When BaCa2O3 (#164) is calculated with DFT-r2SCAN, the total (electronic + ionic) dielectric constant is 22.8.